Computed values

When the (11-20) surface of IrCo4Ni3 (P3m1) (5.1 Å film) is calculated with BLYP, the total magnetic moment per atom is 1.1 Bohr magnetons per atom.
We ran r²SCAN on a neutral Sn-site vacancy in Sc5Sn3 (P6_3/mcm, No. 193) (32-site supercell, μ_Sn at the Sn-rich limit) and found that its defect formation energy is 3.6 eV.